DFT results

r2SCAN predicts that Mn<sub>2</sub>GeS<sub>4</sub> [Fd-3m, cubic] has a DOS at the Fermi level of 0.062 per eV per atom. r2SCAN+U gives Sr<sub>3</sub>InCrO<sub>6</sub> [R-3c, rhombohedral] a pressure derivative of the band gap of 29.4 meV/GPa, a calculated volume deformation potential of the band gap a<sub>V</sub> of -3.50 eV, a calculated hydrostatic deformation potential of the lowest direct gap (dE/d ln V) of -3.86 eV, a log-log slope of magnetic moment versus volume of 0.11 and a B of 119 GPa. r2SCAN predicts that Y<sub>2</sub>ScNiCu<sub>2</sub>Al<sub>3</sub> [Amm2, orthorhombic] has a DOS at the Fermi level of 0.76 per eV per atom. r2SCAN predicts that Rh<sub>7</sub>Zn [Fm-3m, cubic] has an interband ε<sub>2</sub> at 3 eV of 13 and an interband ε<sub>2</sub> at 5 eV of 4.8. r2SCAN+U+rVV10 shifted to the HSE06 gap gives molybdenum(V) chloride [P-1, triclinic] a static refractive index n(0) of 2.39, a high-frequency dielectric constant of 5.73, a refractive index at a wavelength of 589 nm of 2.72, a birefringence in the long-wavelength limit of 0.343, an optical birefringence at 589 nm of 0.810 and a photon energy hν at the 1 per micron onset of direct absorption of 1.41 eV. r2SCAN+rVV10 gives PSe [C2/m] a CBM effective mass of 0.30 m_e. r2SCAN+U predicts that Fr<sub>2</sub>CrH<sub>4</sub>F<sub>10</sub> [P2<sub>1</sub>/c, monoclinic] has a site-resolved magnetic moment (Cr) of 1.62 Bohr magnetons. r2SCAN+rVV10 gives NaTl<sub>2</sub>PaTe<sub>4</sub> [P2/m, monoclinic] a calculated direct band gap of 0.68 eV and a calculated E<sub>g</sub> (with SOC) of 0.23 eV.